| compound | system | theory | remark | result |
|---|---|---|---|---|
| monoclinic HfO2 | Fe-for-Hf substitution (Fe_Hf), charge -2, spin 2, about C1 symmetry, nucleus: O with 2 Hf at 1.99 to 2.01 Å and 1 Fe at 2.15 Å, 2.15 Å from the atom with the most spin | PBEsol on HSE06 geometries | - | Fermi contact hyperfine coupling a_iso of ¹⁷O -9.61 MHz; b(¹⁷O) in A∥ = a + 2b -2.50 MHz; ¹⁷O quadrupole coupling constant -0.48 MHz; Voronoi spin population of the atom 0.074 electrons |
| clean stepped Si(001)-2×1 with rebonded SB steps | reaction SiH3CH3(g) → SiH2CH3* + H* (dissociative adsorption) at two neighbouring rebonded atoms at a step's foot (bare Si and bare Si), 4.73 nm² slab cell | r²SCAN+rVV10 | this method missed its lab check on barriers; other bonds change too; the steps were kept buckled, though a level form with spins is lower in some methods | forward reaction barrier from the adsorbed state 0.29 eV |